Task: estimate the HSE06 result for cesium tin iodide (CsSnI₃) (Pnma).
Answer: computed direct gap Eg^dir 1.13 eV and computed electronic band gap Eg with SOC included 0.75 eV

Task: estimate the HSEsol result for cesium silver bromide (CsAgBr₃) (I4/mmm).
Answer: computed bandgap 0.1 eV

Q: What does r²SCAN give for sodium copper fluoride (Na₃CuF₅) (C2/c) (remark: the magnetic order is undecided)?
A: The highest magnetic moment on any atom is 0.74 μ_B, the net magnetization is 0.10 T and the E(lowest non-FM order) − E(FM) is 0.0 meV per magnetic atom.

As measured, SrCl2 (Fm-3m) has a bulk modulus of 36.81 GPa (fluorite, 298 K, adiabatic, from single-crystal constants, Brillouin scattering elastic constants).
Q: What does r2SCAN+rVV10 give for fluorite-type SrCl₂ (Fm3̄m)?
A: The bulk modulus B0 is 40 GPa.

Q: What does PBE give for yttrium nickel germanide (YNi₂Ge₂) (I4/mmm) (nonmagnetic calculation)?
A: The formation energy per atom is -0.7 eV atom⁻¹.

Q: What does r2SCAN, of the electrons alone give for LiGe₂N₃ (Cmc2₁)?
A: The refr. index is 2.195 and the n_max − n_min is 0.062.

Q: What does PBE give for PbS (Cmcm)?
A: The net magnetization is 0.0 μ_B/atom.

Task: estimate the PBE result for Cs₃BAs₂ (C2/c).
Answer: volume 41 Å3/atom